Calculated properties

PBEsol ΔSCF on r2SCAN+rVV10 geometries run on bare cubic TaN(100), distorted, surface Ta atom (bonded to 5 N and H, and to C of the adsorbate; 0.6 Å below the adsorbate-free surface's top heavy atom) beside intact adsorbed AlMe2(OiPr), coverage 0.65 per nm² (remark: its lab check passed, but had no case like this; the thin slab distorts; the surface is metastable, as it has a lower form; the slab is probably too thin, so it may be 0.4 eV off) finished: ΔE_B(Ta 4f7/2) relative to the substrate line = -0.18 eV